{"compound": "AlCl3F* → AlCl2F* + Cl* on the Al-terminated Al3Ti(110) surface", "method": "harmonic transition-state theory on rev-vdW-DF2", "remark": "this method missed its lab check on barriers", "log10 of the forward rate constant in s⁻¹ (200 °C)": 12.3, "log10 of the forward rate constant in s⁻¹ (300 °C)": 12.3, "log10 of the forward rate constant in s⁻¹ (400 °C)": 12.3, "log10 of the backward rate constant in s⁻¹ (300 °C, per site at unit coverages)": 9.5}
{"compound": "gaseous Si(NSi2H6)⁺", "system": "singlet, cation of: (disilylamido)silicon", "method": "ωB97X-D3(BJ)", "zero-point energy [eV]": 1.571}
{"compound": "a-Al2O3 with a surface OH coverage of 7.2 per nm²", "system": "reaction OH* + AcOH → OAc* + H2O (AcOH = acetic acid), 1.11 nm² cell", "method": "HSE06-D3(BJ)//r2SCAN+rVV10", "remark": "r2SCAN+rVV10 missed its lab check on barriers; includes a surface proton's move; one patch of a glass that a learned potential made; the slab has a lower form", "activation barrier (from the adsorbed state) [eV]": 0.55}
{"compound": "a-InGaZnO4 cooled at a rate of 270 × 10¹² K/s", "system": "Zn atom (bonded to 4 O; 2.91 Å from the defect) at interstitial H (charge +1; as a hydroxyl; nearest metals Ga at 2.4 Å, In at 2.6 Å, In at 2.8 Å, Zn at 2.9 Å and Ga at 3.1 Å)", "method": "r2SCAN", "remark": "not checked against measurements; a learned potential made the glass; without the cell's charged background, about 0.2 eV higher per unit of positive charge; with the core hole its sign may differ", "initial-state Zn 1s binding-energy shift (relative to its element's mean in the defect-free film) [eV]": -0.59, "initial-state Zn 1s binding-energy shift (relative to the same atom without the defect) [eV]": -0.01}
{"compound": "zinc blende Al0.83Sc0.17N doped with 16.7% Gd on the cation sites", "system": "stress-free, one quasi-random Al32Sc8Gd8N48 cell", "method": "HSE06 on r2SCAN+rVV10 geometries", "remark": "this method missed its lab check; 4f levels left out", "calculated band gap (counting any defect levels) [eV]": 3.8}
{"compound": "fluorinated monoclinic HfO2(001), with 7.6 bridging F per nm²", "system": "etch step HBr(g) → Br (on 1 Hf) + H (on 1 O) (HBr splitting its H-Br bond, starting over Hf and O), 1.06 nm² cell", "method": "rev-vdW-DF2//r2SCAN+rVV10", "remark": "not checked against measurements; the surface is metastable, as it has a lower form", "adsorption energy before reaction (negative if bound) [eV]": -0.48, "reaction energy (from the separated reactants to the product) [eV]": -1.17}
{"compound": "SiHCl2* dissociation to SiHCl* + Cl* at the (111) surface of iridium", "method": "harmonic transition-state theory on r2SCAN+rVV10//rev-vdW-DF2", "remark": "the same calculation in rev-vdW-DF2 missed its lab check on barriers", "log10 of the forward rate constant in s⁻¹ (200 °C)": 9.9, "log10 of the forward rate constant in s⁻¹ (300 °C)": 10.3, "log10 of the forward rate constant in s⁻¹ (400 °C)": 10.6, "log10 of the backward rate constant in s⁻¹ (300 °C, per site at unit coverages)": 5.3}
{"compound": "the reaction SiHOCH3* → CH3O* + SiH* on Si-terminated TaSi2(10-12)", "method": "rev-vdW-DF2", "O-Si distance in the transition state (breaking bond) [Å]": 2.23, "magnitude of the transition state's imaginary frequency (rigid slab) [cm-1]": 97, "net Bader charge on the adsorbate in the transition state [e]": -0.79, "zero-point correction to the forward barrier [eV]": -0.02}
{"compound": "initially bare Si(100), with buckled dimers (p(2×2)), after adsorbing 1.7 Cl per nm²", "system": "reaction Cl(g) → Cl(surface), 1.18 nm² cell", "method": "rev-vdW-DF2//r2SCAN+rVV10", "remark": "r2SCAN+rVV10 missed its lab check on metals", "mean reaction energy (from zero up to this coverage) [eV]": -4.02}
{"compound": "aluminum nitride AlN", "system": "Al-site Gd (GdAl), neutral, 1e20 defects/cm³", "method": "r2SCAN + T-matrix and Boltzmann transport", "remark": "this method missed its lab check", "mean phonon-defect scattering rate from the force-constant change alone (2 THz) [ns⁻¹]": 0.84, "mean phonon-defect scattering rate from the force-constant change alone (3 THz) [ns⁻¹]": 5.6, "mean phonon-defect scattering rate from the force-constant change alone (4 THz) [ns⁻¹]": 29, "mean phonon-defect scattering rate from the force-constant change alone (6 THz) [ns⁻¹]": 210, "mean phonon-defect scattering rate from the force-constant change alone (8 THz) [ns⁻¹]": 93, "mean phonon-defect scattering rate from the force-constant change alone (12 THz) [ns⁻¹]": 31}
{"compound": "gas-phase reaction PbBr3 → PbBr2 + Br", "method": "PBE0-D3(BJ)", "Pb-Br distance to the leaving ligand in the reactant [Å]": 2.597, "total Wiberg-Mayer bond order to the leaving ligand": 0.86, "relaxed force constant of the bond that breaks [N/m]": 130, "Bader charge on the leaving ligand in the reactant [e]": -0.40, "electronic dissociation energy to unrelaxed fragments [kJ/mol]": 112}
{"compound": "copper at a Σ7 (0001) twist boundary in hexagonal close-packed ruthenium", "system": "0.75 solute atoms per nm²", "method": "RPBE", "remark": "the same calculation in r2SCAN missed its lab check", "segregation energy from its most stable site in bulk Ru (negative if bound) (most stable site) [eV]": -0.55}
{"compound": "amorphous indium gallium zinc oxide with an atomic ratio of In:Ga:Zn = 2:1:2", "system": "In atom (bonded to 4 O at 2.02 to 2.12 Å), defect-free, quenched sample 2", "method": "HSE06 on r2SCAN geometries", "remark": "such values missed their lab check, which had only other elements; a learned potential made the glass; the sign means little, as η is near 1", "quadrupole coupling C_Q of ¹¹⁵In [MHz]": -217}
{"compound": "HF2⁻ attack on a Si(OSiH3)3-OH cluster representing SiO2 with Si–O bond rupture in aqueous medium", "system": "3 further explicit waters, etchant at 1 mol/L, associative path", "method": "B3LYP-D4/C-PCM", "remark": "this method missed its lab check", "Gibbs energy rise at 25 °C (between the two points that set ωB97M-V's barrier) [kJ/mol]": 63.3}
{"compound": "MoOCl4 adsorbed on Si-terminated Mo3Si(110)", "method": "detailed balance with unit sticking on r2SCAN+rVV10//rev-vdW-DF2", "remark": "the same calculation in rev-vdW-DF2 missed its lab check on binding energies", "log10 of the desorption rate constant in s⁻¹ (200 °C)": -20.2, "log10 of the desorption rate constant in s⁻¹ (300 °C)": -13.5, "log10 of the desorption rate constant in s⁻¹ (400 °C)": -8.9}
{"compound": "polar dissociation of an isolated ScCl3(OH2) molecule to ScCl2(OH2)⁺ and Cl⁻ by electron impact", "method": "CCSD(T)//ωB97X-D3(BJ)", "remark": "not checked against measurements", "thermochemical threshold energy at 0 K [eV]": 8.05}